Computed values

| compound | space group | system | method | remark | result |
|---|---|---|---|---|---|
| tiemannite (HgSe) | - | (110) biaxial strain, ε = -1% | SCAN | - | energy relative to the unstrained structure 1.350 meV/atom; average in-plane normal stress (+ tensile, − compressive) -0.735 GPa |
| Li2H4O2BrI | Pmm2 | -1% strain applied along the [001] axis | GGA-PBEsol | - | energy relative to the unstrained structure 0.187 meV/atom; uniaxial normal stress (compression negative) -0.349 GPa |
| Y2ScInN4 | P4/mmm | (001) biaxial strain, ε = -1.5% | PET-MAD-S 1.6 (machine-learned potential) | - | energy relative to the unstrained structure 7.411 meV/atom; average in-plane normal stress (+ tensile, − compressive) -6.111 GPa |
| Be2STe | I-42d | (001) biaxial strain, ε = +2.4% | r²SCAN | - | energy relative to the unstrained structure 8.481 meV/atom; average in-plane normal stress (+ tensile, − compressive) 3.007 GPa |
| In7P2As3Sb2 | R3m | -2.25% strain applied along the [1-100] axis | PET-OMat-S (machine-learned potential) | - | energy relative to the unstrained structure 2.967 meV/atom; uniaxial normal stress (compression negative) -1.353 GPa |
| ceria (CeO2) | Fm-3m | +0.5% biaxial strain in the (111) plane | GGA-PBEsol | - | energy relative to the unstrained structure 0.392 meV/atom; average in-plane normal stress (+ tensile, − compressive) 1.238 GPa |
| Hg5SSeTe3 | R3m | -2% strain applied along the [0001] axis | SevenNet-l3i5 (machine-learned potential) | - | energy relative to the unstrained structure 2.012 meV/atom; uniaxial normal stress (compression negative) -0.939 GPa |
| In2Al3N5 | R3m | (0001)-plane biaxial strain: +2%, cell clamped out of plane | r²SCAN | - | energy relative to the unstrained structure 12.32 meV/atom; average in-plane normal stress (+ tensile, − compressive) 7.636 GPa |
| Pb3Ge5 | Amm2 | (010) biaxial strain, ε = +0.75% | PET-OMat-S (machine-learned potential) | doubtful: it relaxed to a cell whose proportions differ from the given one's by over 8% | energy relative to the unstrained structure 0.434 meV/atom; average in-plane normal stress (+ tensile, − compressive) 0.289 GPa |
| In5NP2As2 | R3m | (0001) biaxial strain, ε = -2.4% | r2SCAN+SOC | - | energy relative to the unstrained structure 12.64 meV/atom; average in-plane normal stress (+ tensile, − compressive) -3.526 GPa |
| SrO3 | Aea2 | applied [100]–[010] shear of +3% | WC | - | energy relative to the unstrained structure 1.268 meV/atom; shear stress τ 0.952 GPa |
| GaAl3N4 | R-3m | (0001) biaxial strain, ε = -3% | GGA-PBEsol | - | energy relative to the unstrained structure 35.64 meV/atom; average in-plane normal stress (+ tensile, − compressive) -23.46 GPa |